First-principles data

[MACE-MPA-0 (machine-learned potential)] rhombohedral In4NPAs2 (R3m, no. 160), neutral In vacancy (V(In)) (next to 1 N), 32-atom cell, from the pure elements: formation energy = 3.63 eV
[PBEsol] beta-LiAlH4, neutral Al-on-Li antisite defect (Al(Li)), 60-atom cell, from the pure elements: formation energy = 2.99 eV
[SevenNet-0 (machine-learned potential)] hexagonal Li2CSe3 (P6_3/mcm, no. 193), neutral interstitial Se (Se(i)), 36-atom cell, from the pure elements: formation energy = 0.64 eV
[SevenNet-l3i5 (machine-learned potential)] monoclinic ordered GaP0.2As0.8 (Cm, no. 8), neutral As-on-Ga antisite defect (As(Ga)) (site 4 of 5), 30-atom cell, from the pure elements: formation energy = 1.16 eV
[PBE] rhombohedral ordered Ga0.2Al0.8As0.8Sb0.2 (R3m, no. 160), neutral Ga-on-As antisite defect (Ga(As)) (site 3 of 4), 40-atom cell, from the pure elements (remark: doubtful: it includes the strain energy of another functional's geometry): formation energy = 2.09 eV
[SevenNet-0 (machine-learned potential)] ilmenite-type ZnTiO3, neutral O vacancy (V(O)), 40-atom cell, from the pure elements: formation energy = 5.09 eV
[PBEsol] tetragonal Rb4FeSbCl12 (P4/mmm, no. 123), neutral interstitial Sb (Sb(i)), 36-atom cell, from the pure elements (remark: doubtful: it includes the strain energy of another functional's geometry): formation energy = -2.33 eV
[optB88-vdW] hexagonal MnVC2 (P-6m2, no. 187), neutral vanadium vacancy (Vac(V)), 36-atom cell, from the pure elements (remark: doubtful: it includes the strain energy of another functional's geometry): formation energy = 3.95 eV
[PBEsol] tetragonal TiNbC2 (P4/mmm, no. 123), neutral Nb vacancy (V(Nb)), 32-atom cell, from the pure elements: formation energy = 6.96 eV
[LDA] rhombohedral SbInSe2Te (R3m, no. 160), neutral Se-on-Sb antisite defect (Se(Sb)), 35-atom cell, from the pure elements (remark: doubtful: it includes the strain energy of another functional's geometry): formation energy = 1.41 eV
[PBE] trigonal K2NaCl3 (P-3m1, no. 164), neutral Cl vacancy (V(Cl)) (next to 3 K and 3 Na), 24-atom cell, from the pure elements: formation energy = 4.46 eV
[r²SCAN+rVV10] orthorhombic TaW2MoSe8 (Pmm2, no. 25), neutral W-on-Se antisite defect (W(Se)) (site 1 of 4), 24-atom cell, from the pure elements: formation energy = 4.58 eV